DFT results

Calculations on a neutral gallium-on-arsenic antisite defect (site 4 of 4) in GaAl6P3As4 in Imm2 (28-atom cell) with DD-r2SCANH (remark: doubtful: a hybrid seldom loses a moment, so this one has probably kept a false state from its start) yield a calculated largest energy gap near the Fermi level of 0.702 eV, a calculated gap between the highest occupied and lowest unoccupied levels of 0.000 eV, a cell spin magnetic moment of 0.000 μB and a maximum local spin moment of 0.000 μB.
With PET-MAD-S 1.6 (machine-learned potential), we obtain for SrCaGe in P-62m a lowest optical-branch frequency at the BZ center (negative for an imaginary mode) of 85.39 cm-1.